Simulation summary

formula & symmetry & case & functional & remark & relative enthalpy ΔH vs. the Cmmm polymorph [meV atom⁻¹] \\
\hline
CoCu & No. 166 & 10 GPa & PBE & doubtful: it includes the strain energy of another functional's geometry & -57.07 \\